Simulation summary

| Crystal | System | Functional | Remark | Result |
|---|---|---|---|---|
| Cl on O's site in amorphous InGaZnO4 (cooled at 270 K/ps) | at an O site originally bonded to Ga at 1.82 Å, Ga at 1.84 Å, In at 2.31 Å, Fermi level at the conduction band minimum, against ½Cl2 and ½O2 | HSE06 (relaxed in HSE06) | a learned potential made the glass; not checked against measurements; one site in one model; may include the glass's own relaxation | formation energy at charge +1 2.63 eV |
| surface-bound SiI2CH2CHCH2 on PtSi (011) in the b < a < c axis setting, Si-terminated | - | RPBE//rev-vdW-DF2 | the same calculation in rev-vdW-DF2 missed its lab check | energy of formation from CH4(g), SiH4(g), HI(g) and H2(g) 0.95 eV |
| AlI2 adsorbed on the Mo(111) surface | - | optB88-vdW//rev-vdW-DF2 | the same calculation in rev-vdW-DF2 missed its lab check | formation energy referenced to solid Al and gas-phase HI and H2 -5.43 eV |
| Rh(cyclo[CH2CHCHCHCHCH])(MeCp) adsorbed on Rh(211) | - | RPBE//rev-vdW-DF2 | the same calculation in rev-vdW-DF2 missed its lab check; a bond is so stretched that an adsorbate may be little more than its pieces | formation energy referenced to solid Rh and gas-phase CH4 and H2 12.85 eV |
| interstitial O in amorphous In-Ga-Zn-O with an In:Ga:Zn atomic ratio of 3:1:2 | site hosting a peroxo group at defect charge 0, one O neighboring Zn at 2.16 Å and In at 2.21 and 2.40 Å, its partner In at 2.12 and 2.25 Å, Fermi level at the bottom of the conduction band, with respect to 1/2 O2 | HISS | a learned potential made the glass; not checked against measurements, and a related check on crystals missed; a single hole may be bound too weakly; one site in one model; includes a lasting rearrangement of the glass | formation energy at charge -1 -0.36 eV |
| Ru(acac)2(CO) adsorbed on Ru(0001) | acac: acetylacetonate | optB88-vdW//rev-vdW-DF2 | the same calculation in rev-vdW-DF2 missed its lab check | formation energy referenced to solid Ru and gas-phase CH4, H2O and H2 9.04 eV |
| nitrogen substituting for oxygen in amorphous indium gallium oxide with In:Ga = 2:1 | O site originally coordinated by Ga (1.83 Å) and two In (2.11, 2.19 Å), EF at the CBM, referenced to ½N2 and ½O2 | HSE06 (relaxed in HSE06) | a learned potential made the glass; not checked against measurements, and a related check on crystals missed; one site in one model | formation energy at charge +1 5.55 eV; formation energy at charge 0 4.62 eV; formation energy at charge -1 4.23 eV |
| Al(CH3CH(CH2)CH3) adsorbed on Al/Sc-terminated Al3Sc(111) precovered with 13.8 Al per nm² | slab area 1.16 × 10⁻¹⁴ cm² per cell | optB88-vdW//rev-vdW-DF2 | the same calculation in rev-vdW-DF2 missed its lab check on clean surfaces | formation energy referenced to solid Al and gas-phase CH4 and H2 1.93 eV; adsorption energy difference from the bare surface (positive if weaker) 0.26 eV |
| CH3CH(CH2)NC(CH3)NCH(CH3)CH3 on Al/Co-terminated CoAl(110) | - | optB88-vdW//rev-vdW-DF2 | the same calculation in rev-vdW-DF2 missed its lab check | formation energy taking CH4(g), NH3(g) and H2(g) as reference states 5.10 eV |
| F on O's site in amorphous In-Ga-Zn oxide (In:Ga:Zn = 2:1:3) | at an O site originally bonded to Ga at 1.84 Å, Zn at 2.00 Å, Ga at 2.15 Å, In at 2.18 Å, Fermi level at the conduction band minimum, against ½F2 and ½O2 | DD-PBE0 | a learned potential made the glass; not checked against measurements; one site in one model | formation energy at charge +1 -0.30 eV; formation energy at charge -1 0.08 eV |
| CH3CH2CH2C adsorbed on Ni(111) | - | RPBE//rev-vdW-DF2 | the same calculation in rev-vdW-DF2 missed its lab check | formation energy w.r.t. CH4(g) + H2(g) 3.65 eV |
| (CH3)3CN on Si-terminated tetragonal WSi2(112) | - | rev-vdW-DF2 | this method missed its lab check | formation energy taking CH4(g), NH3(g) and H2(g) as reference states 1.74 eV |